{"formula": "(101)-oriented alpha-cristobalite SiO2 with 4.9 surface NH2 sites per nm²", "case": "band of the antisymmetric deformation of CH3 bonded to C (mixed with the scissor of CH2 bonded to C and N; antisymmetric deformation of CH3 bonded to N; 7 modes per cell) at the reacting site after the step N-H* + Hf(NEtMe)4 → N-Hf(NEtMe)3* + HNEtMe, 1.6 nm² supercell", "xc": "PBEsol", "remark": "not checked against measurements; one of several forms of this termination; the product may have lower forms", "infrared intensity I_⊥ (per cell, field perpendicular to the surface plane) [km/mol]": 7.1}